DFT results

Compound  Space group  Case  Functional  Change in volume [%]
rutile NbO2  P42/mnm  under 12 GPa  r2SCAN  -4.179
Rb2HgF4  I4/mmm  at 1 GPa  r2SCAN  -2.356
SnZn5  R32  under 5 GPa  PBE  -7.975
HfO5W  I4mm  under 4 GPa  r2SCAN  -2.868
Co2Ir  I4/mmm  under 5 GPa  PBEsol  -1.762
gamma-TiCu  P4/nmm  at 10 GPa  PBEsol  -5.862
defect chalcopyrite Al2HgTe4  -  under 2 GPa  PBEsol  -5.450
HfGeSi2O8  P3m1  at 4.5 GPa  r2SCAN  -3.367
rhombohedral Bi2Se3  R-3m  under 3 GPa  PBE+D3(BJ)  -5.868
CMoNNb  R3m  under 9 GPa  PBE  -2.987
NbO6Sr2Zr  P4/mmm  under 8 GPa  r2SCAN  -4.077
CdGe2HgSr4  R-3m  under 2 GPa  PBEsol  -4.791
Ruddlesden-Popper Sr2ZrO4  I4/mmm  at 4 GPa  PBEsol  -2.884
MoN2Nb  P3m1  under 12 GPa  PBEsol  -4.664
HgMnO4Pb2  P4/mmm  under 2.5 GPa  PBE  -8.347
Sr2TiRuO6  P4/mmm  at 4.5 GPa  r2SCAN  -2.232
MoS3SeW  P3m1  under 2 GPa  PBE+D3(BJ)  -3.277
anti-CdI2-type Ti2O  P-3m1  at 2 GPa  PBEsol  -0.996
Ba2O6PbTi  P4/mmm  under 10 GPa  PBE  -6.449
Cd2MgO4Sn  P4mm  under 2.5 GPa  PBE  -6.243
MoS4V  P-6m2  under 1 GPa  rev-vdW-DF2  -2.082
O6SnSr2Ti  I4/m  under 6 GPa  PBE  -3.576
Fe4Co3  R3  at 2.5 GPa  PBE  -1.303
ilmenite-type CaO3Sn  -  under 6 GPa  PBEsol  -4.186